Calculated properties

| Crystal | Symmetry | Case | Theory | Remark | Formation energy [eV per atom] | observed |
|---|---|---|---|---|---|---|
| Zn5CdS6 | P31m | - | GGA-PBEsol | doubtful: it includes the strain energy of another functional's geometry | -0.78 | - |
| ordered PbSe0.5Te0.5 | R-3m | - | GGA-PBEsol | - | -0.45 | - |
| Cs5AgSeS2 | Cm | - | GGA-PBEsol | doubtful: it includes the strain energy of another functional's geometry | -0.84 | - |
| WMoTe4 | Pmn21 | sheet, 1 layer | PET-OMat-S (machine-learned potential) | doubtful: it includes the strain energy of another functional's geometry | -0.18 | - |
| BeZnO2 | Pmn21 | - | LDA | - | -2.30 | - |
| WGeSi | I4mm | - | PET-OMat-S (machine-learned potential) | - | -0.10 | - |
| NbSnSe4 | P2/m | - | MACE-MPA-0 (machine-learned potential) | doubtful: it includes the strain energy of another functional's geometry | -0.52 | - |
| Ga2BP3 | Cc | - | PET-MAD-S 1.6 (machine-learned potential) | - | -0.40 | - |
| PtNiGe2 | P21/m | - | GGA-PBE | doubtful: it includes the strain energy of another functional's geometry | -0.37 | - |
| AgNiAu2Sn2 | Cmcm | - | LAK | doubtful: it includes the strain energy of another functional's geometry | 0.07 | - |
| 2H-SnS2 | P-3m1 | 2D form, 1 layer | rVV10 | - | -0.41 | - |
| CdIn2Se4 | I-42m | - | GGA-PBEsol | - | -0.53 | - |
| In2PAs | P213 | - | PBE+D3(BJ) | doubtful: it includes the strain energy of another functional's geometry | -0.09 | - |
| Mg6As2BiSb | Fmm2 | - | GGA-PBEsol | - | -0.38 | - |
| Ga3Te2Se | Cm | - | PBE+D3(BJ) | - | -0.38 | - |
| InGaP2 | P3m1 | - | RPBE | doubtful: it includes the strain energy of another functional's geometry | -0.28 | - |
| InAlO3 | C2/m | - | PBE+D3(BJ) | doubtful: it includes the strain energy of another functional's geometry | -2.33 | - |
| TiN | P63/mmc | - | GGA-PBEsol | - | -1.86 | TiN (rock-salt (B1), Fm-3m): formation enthalpy -338 kJ/mol (293 K) |
| ordered MoSe0.5Te1.5 | Pm | - | LDA | - | -0.28 | - |
| PbSnO2 | P21/m | 2D form, 1 layer | rev-vdW-DF2 | - | -1.28 | - |
| wolframite-type ScNbO4 | - | - | GGA-PBE | - | -3.11 | - |
| Ga2AsSb | P3m1 | - | r²SCAN | - | -0.29 | - |
| rhombohedral Al4C3 | - | - | r2SCAN+D4 | doubtful: it includes the strain energy of another functional's geometry | -0.28 | formation enthalpy -208.8 kJ/mol (298.15 K) |
| HfTiS2Se2 | Pm | - | r2SCAN+rVV10 | doubtful: it includes the strain energy of another functional's geometry | -1.56 | - |